formula & space group & method & softest optical mode frequency at q = 0 (negative if unstable) [cm^-1] \\
\hline
CuHg₂BS₄ & I4̄ & PET-OMat-S (machine-learned potential) & 37.37 \\